First-principles data

[PBEsol ΔSCF on r²SCAN geometries] stack of HfO2 (monoclinic, (010) orientation) between TiN(001) electrodes with its oxygen content raised by 3.7 atoms/nm², Hf atom (bonded to 7 O at 2.00 to 2.29 Å; 5.5 Å into the monoclinic HfO2(010) from the electrode's outer plane) in a stack (remark: atoms' shifts narrowly missed their lab check; one small model of the interface; the shift's zero is unsure by a few tenths of an eV; the frozen core made Hf's shifts 21% too large in test molecules): core-level Hf 4f binding-energy shift (relative to the mean line 3 to 5.5 Å from the metal in the monoclinic HfO2(010)) = -0.04 eV, initial-state part of the Hf 4f shift (relative to the mean line 3 to 5.5 Å from the metal in the monoclinic HfO2(010)) = -0.11 eV, final-state (screening) part of the Hf 4f shift (relative to the mean line 3 to 5.5 Å from the metal in the monoclinic HfO2(010)) = 0.07 eV
[HSE06 ΔSCF on r²SCAN geometries] monoclinic HfO2 [P2_1/c, monoclinic], N_O-C_O associate, charge +1, on the O site with 3 Hf at 2.04 to 2.14 Å, atom: Hf with 5 O at 2.10 to 2.16 Å, 1 N at 2.12 Å and 1 C at 2.31 Å, 2.1 Å from the defect (remark: such values missed their lab check, which had only other elements; the frozen core may make Hf's shifts 10 to 20% too large): core-level Hf 4f binding-energy shift (relative to the perfect crystal) = -0.49 eV
[HSE06 ΔSCF] monoclinic HfO2(001) slab supported on non-crystalline SiO2, Hf atom (bonded to 6 O at 2.02 to 2.32 Å and 1 Hf at 3.73 Å; 2.1 Å from the defect's centre; 1.4 Å into the monoclinic HfO2 from the interface) at an O vacancy (charge 0; 1.8 Å into the monoclinic HfO2 from the interface) in a stack (remark: atoms' shifts narrowly missed their lab check; one small model of the interface; the frozen core made Hf's shifts 21% too large in test molecules): core-level Hf 4f binding-energy shift (relative to the mean line inside the monoclinic HfO2 without the defect) = -0.38 eV
[r²SCAN ΔSCF on HSE06+D3(BJ) geometries] amorphous HfO2/monolayer MoS2 stack, Hf atom (bonded to 7 O at 2.01 to 2.28 Å and 1 H at 2.27 Å; bonded to the added H; 5.7 Å into the amorphous HfO2 from the interface) at interstitial H (charge +1; 3.7 Å into the amorphous HfO2 from the interface) in a stack (remark: atoms' shifts narrowly missed their lab check; one small model of the interface; the frozen core made Hf's shifts 21% too large in test molecules): core-level Hf 4f binding-energy shift (relative to the same atom without the defect) = 0.45 eV
[HSE06 ΔSCF on r²SCAN geometries] HfZrO4 [Pc], W on Hf's site, polar orthorhombic phase, Hf and Zr in alternate (001) planes, charge +2, atom: Hf with 7 O at 2.02 to 2.32 Å, 3.8 Å from the defect (remark: such values missed their lab check, which had only other elements; the frozen core may make Hf's shifts 10 to 20% too large): core-level Hf 4f binding-energy shift (relative to the perfect crystal) = 0.37 eV
[HSE06 ΔSCF] orthorhombic Hf0.5Zr0.5O2(100) slab supported on non-crystalline SiO2, Hf atom (bonded to 7 O at 2.06 to 2.46 Å; 2.0 Å from the defect's centre; 1.4 Å into the orthorhombic Hf0.5Zr0.5O2 from the interface) at an O vacancy (charge +2; 0.3 Å into the orthorhombic Hf0.5Zr0.5O2 from the interface) in a stack (remark: atoms' shifts narrowly missed their lab check; one small model of the interface; the alloy is an ordered stand-in; includes a wider rearrangement of the stack; atoms move off their sites; the defect has rebonded away from its first site; the frozen core made Hf's shifts 21% too large in test molecules): core-level Hf 4f binding-energy shift (relative to the same atom without the defect) = 0.71 eV
[r²SCAN ΔSCF on HSE06 geometries] Al-doped HfO2/SiO2 on Si(001), Hf atom (bonded to 6 O at 1.99 to 2.23 Å; 0.4 Å into the amorphous SiO2 from the SiO2/HfO2 interface nearest the channel's lower face) in a stack (remark: atoms' shifts narrowly missed their lab check; one small model of the interface; a final state kept from drawing electrons into an empty level; the frozen core made Hf's shifts 21% too large in test molecules; includes this model's interface dipole): core-level Hf 4f binding-energy shift (relative to the mean line inside the amorphous HfO2) = 0.13 eV
[HSE06 ΔSCF] HfO2 on GaAs(110), Hf atom (bonded to 5 O at 2.01 to 2.35 Å and 2 As at 2.80 to 2.96 Å; 1.1 Å into the amorphous HfO2 from the interface) in a stack (remark: atoms' shifts narrowly missed their lab check; one small model of the interface; the frozen core made Hf's shifts 21% too large in test molecules): core-level Hf 4f binding-energy shift (relative to the mean line inside the amorphous HfO2) = -0.47 eV